Calculated properties

| compound | system | functional | remark | result |
|---|---|---|---|---|
| wurtzite ZnO doped with 25% Cd on the cation sites | (0001) film, in-plane biaxial strain 0%, a single quasi-random Zn$_{36}$Cd$_{12}$O$_{48}$ configuration | r2SCAN+rVV10 | - | effective number of nearest neighbors of Zn 4.0; average length of bonds to Zn 1.973 Å; effective number of nearest neighbors of Cd 4.0; average length of bonds to Cd 2.177 Å; effective number of nearest neighbors of O 3.8; average length of bonds to O 2.004 Å |
| Zr-doped rocksalt Zn$_{0.67}$Mg$_{0.33}$O with Zr on 4.17% of cation sites and charge-compensating cation vacancies on 4.17% | relaxed lattice parameters and positions (zero stress), one Zn$_{28}$Mg$_{16}$Zr$_2$O$_{48}$ SQS, no configurational averaging | r2SCAN+rVV10 | - | effective number of nearest neighbors of Zn 5.8; average length of bonds to Zn 2.113 Å; effective number of nearest neighbors of Mg 5.9; average length of bonds to Mg 2.105 Å; effective number of nearest neighbors of Zr 5.8; average length of bonds to Zr 2.101 Å |
| rock salt-type ZnO:Ca (41.7% of cations) | relaxed lattice parameters and positions (zero stress), one Zn$_{28}$Ca$_{20}$O$_{48}$ SQS, no configurational averaging | r2SCAN+rVV10 | - | effective number of nearest neighbors of Zn 5.2; average length of bonds to Zn 2.134 Å; effective number of nearest neighbors of Ca 5.9; average length of bonds to Ca 2.313 Å; effective number of nearest neighbors of O 5.2; average length of bonds to O 2.196 Å |
| zinc blende ZnO doped with Sn on 2.08% of cation sites, charge-compensated by cation vacancies on 2.08% of cation sites | relaxed lattice parameters and positions (zero stress), one Zn$_{46}$SnO$_{48}$ SQS, no configurational averaging | r2SCAN+rVV10 | - | effective number of nearest neighbors of Zn 4.0; average length of bonds to Zn 1.964 Å; effective number of nearest neighbors of Sn 4.0; average length of bonds to Sn 1.969 Å; effective number of nearest neighbors of O 3.9; average length of bonds to O 1.965 Å |
| anatase TiO2 with 1 Zn for Ti and 2 F for O in 16 formula units | lowest arrangement found, stress-free, space group P-4m2 | r2SCAN+rVV10 | not checked against measurements | effective number of neighbours coordinating zinc 5.5; largest zinc shift from the ideal position 0.00 Å; largest oxygen shift from the ideal position 0.12 Å; largest fluorine shift from the ideal position 0.25 Å |
| Ge-doped rocksalt ZnO with Ge on 2.08% of cation sites and charge-compensating cation vacancies on 2.08% | relaxed lattice parameters and positions (zero stress), one Zn$_{46}$GeO$_{48}$ SQS, no configurational averaging | r2SCAN+rVV10 | - | effective number of nearest neighbors of Zn 5.9; average length of bonds to Zn 2.123 Å; effective number of nearest neighbors of Ge 5.9; average length of bonds to Ge 1.914 Å; effective number of nearest neighbors of O 5.8; average length of bonds to O 2.116 Å |
| (Li, B)-codoped ZnO in the rocksalt structure (8.33% and 8.33% of cation sites, respectively) | relaxed lattice parameters and positions (zero stress), one Zn$_{40}$Li$_4$B$_4$O$_{48}$ SQS, no configurational averaging | r2SCAN+rVV10 | - | effective number of nearest neighbors of Zn 5.5; average length of bonds to Zn 2.103 Å; effective number of nearest neighbors of B 3.0; average length of bonds to B 1.393 Å; effective number of nearest neighbors of Li 5.1; average length of bonds to Li 2.091 Å |
| layered hexagonal ZnO alloyed with Li and Sc (8.33% and 8.33% of the cation sublattice, respectively), flat layers imposed | relaxed lattice parameters and positions (zero stress), one Zn$_{40}$Li$_4$Sc$_4$O$_{48}$ SQS, no configurational averaging | r2SCAN+rVV10 | - | effective number of nearest neighbors of Zn 4.4; average length of bonds to Zn 2.021 Å; effective number of nearest neighbors of Li 4.1; average length of bonds to Li 2.035 Å; effective number of nearest neighbors of Sc 4.7; average length of bonds to Sc 2.032 Å |
| sphalerite-type ZnO with Li and Al occupying 8.33% and 8.33% of the cation sublattice, respectively | relaxed lattice parameters and positions (zero stress), one Zn$_{40}$Li$_4$Al$_4$O$_{48}$ SQS, no configurational averaging | r2SCAN+rVV10 | - | effective number of nearest neighbors of Zn 3.9; average length of bonds to Zn 1.962 Å; effective number of nearest neighbors of Al 4.0; average length of bonds to Al 1.782 Å; effective number of nearest neighbors of Li 3.9; average length of bonds to Li 1.946 Å |